Computed values

Q: What does HSEsol give for HfSSe in P21/m, monoclinic?
A: The calculated direct gap E_g,dir is 1.342 eV.

Q: What does PBEsol+D3(BJ) give for the ordered In0.5Ga0.5P(100) surface in Pmn21, orthorhombic (6.1 Å film)?
A: The electron affinity χ is 4.42 eV.

Task: estimate the PET-OMat-S+D3(BJ) (machine-learned potential) result for the (010) surface of SnGeO4 in Cmmm (6.6 Å film).
Answer: surface formation energy 1.14 J/m^2

Task: estimate the WC result for Nb-site Ru (RuNb) in MnNbO4 in Cmmm, orthorhombic (1 in 6) (remark: doubtful: it includes the strain energy of another functional's geometry).
Answer: energy of substitution 4.77 eV

Task: estimate the rSCAN result for AuHg3O2 in Pmma, orthorhombic (remark: doubtful: it includes the strain energy of another functional's geometry).
Answer: formation enthalpy -0.12 eV per atom

Task: estimate the MACE-MPA-0 (machine-learned potential) result for neutral antisite Se on the S sublattice (SeS) (site 2 of 3) in ordered ZnS0.5Se0.5 in P3m1, trigonal (48-atom cell, from the pure elements).
Answer: formation energy 0.17 eV

Q: What does HSE06@PBE give for the SnF2(111) surface in Fm-3m, cubic (6.7 Å film)?
A: The calculated band gap is 4.76 eV.

Experiment gives CaCl2 (Pnnm) a band gap of 10.5 eV (single crystal, XPS and quantum yield).
Task: estimate the optB88-vdW result for orthorhombic CaCl2 in Pnnm.
Answer: calculated band gap 5.36 eV

Q: What does DFT (r2SCAN) give for VCo2Ni in R-3m, rhombohedral (remark: doubtful)?
A: The formation enthalpy is -0.13 eV per atom.

Task: estimate the DFT-PBEsol result for GaAl5N6 in P31m, trigonal.
Answer: V/N 10.6 Å3/atom

Task: estimate the DFT-PBEsol result for Ti3Nb3Bi2 in R32, rhombohedral.
Answer: formation enthalpy -0.11 eV per atom

Q: What does r2SCAN+D3(BJ) give for a 2D sheet of ordered Sn0.5Ge0.5Te0.25Se1.75 (remark: doubtful)?
A: The E_vac − E_VBM is 5.89 eV.

Q: What does DFT-PBEsol give for the (010) surface of MgCdSe2 in Pmn21 (8.5 Å film)?
A: The E_vac − E_VBM is 6.16 eV.

Q: What does DFT-PBE give for ZrSc3InGa in P3m1, trigonal?
A: The formation enthalpy is -0.39 eV per atom.

Q: What does PET-MAD-S 1.6 (machine-learned potential) give for Cs4SnPb3I12 in Im-3m, cubic?
A: The V/N is 50.4 Å3/atom.

Task: estimate the DFT (LDA) result for Nb-site Hf (HfNb) in Nb2W2Mo in I4/mmm, tetragonal (25% Hf).
Answer: cell parameter a 3.179 Å, c-axis lattice parameter 16.02 Å, ⟨d_NN⟩ (dopant site, 8-fold coordination) 2.792 Å and change in cell volume per atom 1.224 %